Calculations on Bi-doped GaSb (F-43m, 5.5×10²⁰ cm⁻³, 3.12% of Sb sites substituted) (periodic doping, neutral charge state, lattice vectors held at pristine r2SCAN+rVV10 values, SOC off) with LAK on r2SCAN geometries (remark: not checked against measurements) yield an energy of the conduction valley at L relative to the band edge (undoped host) of 0.126 eV, a change on doping in the energy of the conduction valley at L relative to the band edge of 0.022 eV, an energy of the conduction valley at 0.81 of the way from Γ to X relative to the band edge (undoped host) of 0.455 eV and a change on doping in the energy of the conduction valley at 0.81 of the way from Γ to X relative to the band edge of 0.041 eV.

Calculations on GaSb (F-43m) with Te on 1.56% of the Sb sites (2.7×10²⁰ cm⁻³) (periodic array of neutral dopants, at the undoped r2SCAN+rVV10 lattice, no spin-orbit coupling) with TASK on r2SCAN geometries (remark: not checked against measurements) yield an energy of the conduction valley at L relative to the band edge (undoped host) of 0.217 eV, a change on doping in the energy of the conduction valley at L relative to the band edge of 0.025 eV, an energy of the conduction valley at 0.81 of the way from Γ to X relative to the band edge (undoped host) of 0.670 eV and a change on doping in the energy of the conduction valley at 0.81 of the way from Γ to X relative to the band edge of 0.019 eV.

Calculations on S-doped GaP (F-43m, 7.7×10²⁰ cm⁻³, 3.12% of P sites substituted) (periodic dopants in charge state q = 0, undoped lattice parameters from r2SCAN, w/o SOC) with TASK on r2SCAN geometries (remark: not checked against measurements) yield an energy of the conduction valley at L relative to the band edge (undoped host) of 0.232 eV, a change on doping in the energy of the conduction valley at L relative to the band edge of 0.039 eV, an energy of the conduction valley at Γ relative to the band edge (undoped host) of 0.797 eV and a change on doping in the energy of the conduction valley at Γ relative to the band edge of -0.041 eV.